Simulation summary

According to ωB97M-V/SMD//B3LYP-D4, the second intermediate in the aqueous cleavage of the Si-Si bond of Si(SiH3)3-SiH3 (a cluster model of silicon) by OH⁻ (3 further explicit waters, etchant at 1 mol/L, associative path; at this point: with the bond broken and a new group on the center) has a Wiberg bond order between the central Si and the leaving Si of 0.37, an IAO-derived charge of the silicon center of 0.39 e, a leaving-silicon IAO charge of -0.08 e and a Wiberg bond index of the newly formed Si–O bond of 0.53.
At the r²SCAN+rVV10 level, the band of the skeletal bend at CH bonded to two C and Si (mixed with the Si-C stretch of CH bonded to two C and Si; bend of CH bonded to two C; the lower in wavenumber of 2 such; one mode per cell) at the reacting site after the step Si-H* + CoCp2 → Si-C5H5* + CoH(C5H5) on H-terminated Si(100)-(2×1) (one H per dimer atom) (1.2 nm² cell) (remark: the product may have lower forms) shows a band composition (share of the assigned motion) of 35 %.
According to r²SCAN+rVV10, a short-circuited metal-insulator-metal stack (metal: W(110), insulator: wurtzite Zn₀.₆₇Mg₀.₃₃O(0001)) (8 cation planes thick, ordered alloy with zigzag chains of the rarer cation, bcc W strained to fit the film, single domain) (remark: not checked against measurements) has a minimum in-plane principal strain applied to the electrode to match the film (positive for tension) of -5.7 % and a highest eigenvalue of the in-plane strain tensor of the electrode matched to the film (tension positive) of 2.7 %.
At the PBEsol ΔSCF on r²SCAN geometries level, a defect pair of a F atom occupying a C lattice site and a Ga atom occupying a Si lattice site in 4H-SiC (4H polytype, charge +2, on the Si site with 4 C at 1.89 to 1.90 Å and the C site with 4 Si at 1.89 Å, atom: Ga with 3 C at 1.93 to 1.94 Å and 1 F at 2.36 Å, part of the defect) (remark: such values missed their lab check, which had only other elements) shows a ΔE_B(Ga 2p) relative to Ga_Si (q = -1) of 2.06 eV.
According to DFT (r2SCAN), the recoil ejection of MoS from the surface of molybdenum (110) (clean starting surface, added sulfur coverage 4.8 nm⁻²) (kick along the outward normal to the group MoS as a whole with ligands that it shared with its neighbours, which has 10 Mo-Mo, 1 Mo-S and 2 S-Mo bonds to the surface and whose Mo lies 1.74 Å below the highest atom, 0.84 nm² cell at 0 K) has a ⟨d(Mo-Mo)⟩ to the surface before the kick of 2.90 Å, a Mo–S internuclear separation for the bond holding it to the surface before the recoil is applied of 2.78 Å, a pre-kick mean S-Mo bond length to the surface of 2.41 Å, a length of the group's internal Mo-S bond before the kick of 2.44 Å, a group Bader charge q_Bader before recoil of -0.36 e and a Bader charge on the kicked Mo atom before the kick of 0.34 e.
At the DD-PBE0 on HSE06 geometries level, a Ba atom occupying a Hf lattice site in m-HfO₂ (charge -1, spin 1/2, about C1 symmetry, nucleus: Hf with 7 O at 1.98 to 2.33 Å, 2.28 Å from the atom with the most spin) (remark: this charge is never the stable one) shows an atomic spin population (Voronoi partitioning) of -0.012 electrons.
At the hybrid DFT (HSE06) level, Al on Ga's site next to Cd on Ga's site in wurtzite GaN (P63mc) (charge 0, spin 1/2, about Cs symmetry, nucleus: N with 3 Ga at 1.94 to 1.95 Å and 1 Cd at 2.26 Å, with the most spin) shows a ¹⁴N A-tensor eigenvalue of smallest magnitude of -6.63 MHz, a principal component of A(¹⁴N) with the second-largest magnitude of -6.66 MHz, a principal ¹⁴N hyperfine coupling constant of largest magnitude of 76.7 MHz and a core-polarization correction to the ¹⁴N Fermi-contact hyperfine coupling of -28.4 MHz.
According to rev-vdW-DF2, MoO₂Cl₂* → MoOCl₂* + O* on I-precovered, Si-terminated Mo₃Si(110) (5.9 I/nm²) (1.35 nm² cell) (remark: this method missed its lab check on clean surfaces' barriers; the barrier may be far too high, as the path may not begin at the reactant's lowest pose; the saddle has no imaginary mode on a rigid slab; the layer rearranges into a higher form than its reference, and a lower one may exist; it binds differently on the clean surface) has a change in transition-state energy from the clean surface, with both energies relative to the gas of 2.22 eV.
At the hybrid DFT (HSE06) level, a Ga vacancy near the interface of pseudomorphic In0.5Ga0.5As on InP(001) (2.3 Å into the In0.5Ga0.5As from interface 1, at a site bonded to 4 As) (remark: one site in one model; this method missed its lab check) shows an isotropic hyperfine coupling constant A_iso of the 75As nucleus with the most spin density, charge state -2 of 286.5 MHz.
At the transition-state theory on r²SCAN+rVV10 level, the reaction (O)2Zr(NMe2)2* + H2O → (O)2Zr(NMe2)(OH)* + HNMe2 (co-reactant's ligand exchange; following O-H* + Zr(NMe2)4 → O-Zr(NMe2)3* + HNMe2 and then O-H* + O-Zr(NMe2)3* → (O)2Zr(NMe2)2* + HNMe2; the grafted Zr is bonded to two O and one OH of the surface) on amorphous SiO₂ with a surface OH density of 4.1 nm⁻² (1.45 nm² cell) (remark: this method missed its lab check on barriers; a barrierless path may exist; one patch of a glass that a learned potential made) shows a lg(k/s⁻¹) for passage over the barrier from the adsorbed state at 100 °C of 9.4, a lg(k/s⁻¹) for passage over the barrier from the adsorbed state at 200 °C of 10.1, a lg(k/s⁻¹) for passage over the barrier from the adsorbed state at 300 °C of 10.6 and a lg(k/s⁻¹) for passage over the barrier from the adsorbed state at 400 °C of 10.9.
According to transition-state theory with Eckart tunneling on ωB97M-V//ωB97X-D3(BJ), the gas-phase protolysis Pt(CH3)3Cp + HCOOH → Pt(HCOO)(CH3)3 + CpH (remark: this method missed its lab check on rates; part of the path wasn't followed, so the barrier may be higher) has a log10 of the ratio of reaction rate to collision rate at 100 °C in the high-pressure limit of -16.4, a log10 of the ratio of reaction rate to collision rate at 200 °C in the high-pressure limit of -14.3, a log10 of the ratio of reaction rate to collision rate at 300 °C in the high-pressure limit of -12.9 and a log10 of the ratio of reaction rate to collision rate at 400 °C in the high-pressure limit of -11.8.
According to r²SCAN+rVV10//rev-vdW-DF2, AlHCl₂* dissociation to AlHCl* + Cl* on the (110) face of Al-terminated D0₂₃ (ZrAl3-type) ZrAl₃ (remark: the same calculation in rev-vdW-DF2 missed its lab check) has an energy barrier for the surface reaction from the adsorbed initial state of 0.33 eV and an E_a,app (from the gas-phase reactant) of -2.01 eV.